Calculated properties

* monoclinic HZO (HfZrO₄) [P2₁/m], +2.4% biaxial strain in the (010) plane, other dimensions held: PBE+rVV10L calculated band gap 4.2 eV
* monoclinic MoW₃Te₈ [Pm]: HSEsol calculated band gap 0.0 eV
* orthorhombic MoW₂O₉ [Cmmm]: DFT-PBE calculated band gap 0.3 eV
* trigonal Al₃BN₄ [P3m1], at 6 GPa: SCAN calculated band gap 5.2 eV
* monoclinic SiGe₅N₈ [Pm], +0.8% biaxial strain in the (001) plane: PBE+D3(BJ) calculated band gap 2.5 eV
* orthorhombic Ti₂ZrO₆ [C222]: PBE0 calculated band gap 6.0 eV
* orthorhombic HAuO₂ [Pmn2₁], at 10 GPa: SCAN calculated band gap 0.0 eV
* orthorhombic Sr₆CGeO₂ [Imm2]: HSE06@PBE calculated band gap 1.2 eV
* trigonal Al₆As₅Sb [P3m1]: PBEsol+D3 calculated band gap 0.5 eV
* tetragonal Co₆TaTi [P4/mmm], +3% biaxial strain in the (100) plane: DFT (LDA) calculated band gap 0.0 eV
* WO3 [P4/nmm]: HSE06@PBE calculated band gap 2.2 eV; vs experimental value: WO3 (γ, monoclinic I): band gap = 2.6 eV (298 K)
* hexagonal Mn₂ZrHfSi₂ [P-62m]: DFT-PBE calculated band gap 0.0 eV
* rhombohedral Li₅Cl₄Br [R-3m]: PBE0 calculated band gap 7.2 eV
* tetragonal TiHfPb₂O₆ [P4mm], at 5 GPa: revTPSS calculated band gap 1.8 eV
* GaInAl₂TeSe₃, atomically thin sheet, +2% biaxial strain in its plane: PBE0@PBE calculated band gap 3.2 eV
* tetragonal Ga₂Co [P4/mmm], on the lattice of AgGa2: WC calculated band gap 0.0 eV